At the rev-vdW-DF2 level, SiCl₂I₂* → SiClI₂* + Cl* on Co/Si-terminated CoSi₂(110) shows a Cl-Si distance in the transition state (breaking bond) of 2.43 Å, a magnitude of the transition state's imaginary frequency (rigid slab) of 176 cm-1, a net Bader charge on the adsorbate in the transition state of -0.39 e and a zero-point correction to the forward barrier of -0.05 eV.